Computed values

[DFT (r2SCAN)] Cs2NaAsO4 (space group P21/m): main component Vzz of the EFG tensor at Na = 0.50 ×10²¹ V/m², electric field gradient asymmetry η at the sodium nucleus = 0.25, magnitude of e²qQ/h at the Na site = 1.25 MHz, highest pure quadrupole resonance frequency of sodium = 0.631 MHz, main component Vzz of the EFG tensor at As = -1.28 ×10²¹ V/m², electric field gradient asymmetry η at the arsenic nucleus = 0.46
[r2SCAN+rVV10] (NH4)4(UO2)2(C2O4)3(SCN)2·2H2O (space group P-1): average QTAIM charge of U = 3.08 e, average QTAIM charge of C = 1.43 e, average QTAIM charge of O = -1.18 e, average QTAIM charge of N = -1.27 e, average QTAIM charge of H = 0.53 e, average QTAIM charge of S = 0.30 e
[DFT (r2SCAN)] Ag3PdF8 (space group R-3m): Ag 4d PDOS at EF (states/eV/Ag atom) = 0.87, Pd 4d PDOS at EF (states/eV/Pd atom) = 0.28, F 2p PDOS at EF (states/eV/F atom) = 0.16
[DFT (r2SCAN)] Nb2VRu (space group P4/mmm): main component Vzz of the EFG tensor at Nb = -0.60 ×10²¹ V/m², electric field gradient asymmetry η at the niobium nucleus = 0.00, magnitude of e²qQ/h at the Nb site = 4.61 MHz, highest pure quadrupole resonance frequency of niobium = 0.768 MHz, main component Vzz of the EFG tensor at V = 3.52 ×10²¹ V/m², electric field gradient asymmetry η at the vanadium nucleus = 0.00